First-principles data

Compound, System, Functional, Remark, Ea relative to separately adsorbed reactants [eV]
the reaction Rh(cod)* + O* → Rh* + cyclo[CH(O)CH2CH2CHCHCH2CH2CH]* on Rh(100), "cod: 1,5-cyclooctadiene", optB88-vdW//rev-vdW-DF2, "the same calculation in rev-vdW-DF2 missed its lab check; the saddle is only one stage's, and another may be higher; DFT didn't follow the whole path", 1.98
reaction Si3H8* + F* → SiH3SiH2SiH2* + HF* on Si-terminated PtSi(011) (axes b < a < c) precovered with 5.1 F per nm², 1.58 nm² cell, rev-vdW-DF2, this method missed its lab check on clean surfaces' barriers; it may split as it lands; the surface itself rearranges, 1.97